Computed values

With MACE-MPA-0 (machine-learned potential), we obtain for TaLi2SbO6 in R-3, no. 148 a C44 of 112.1 GPa, a Hill-averaged Poisson ratio of 0.216, a polycrystalline longitudinal elastic wave velocity vl of 6.481 km s⁻¹, a transverse acoustic velocity vT in polycrystalline form of 3.903 km s⁻¹ and a Debye temperature derived from elastic moduli of 579.4 K.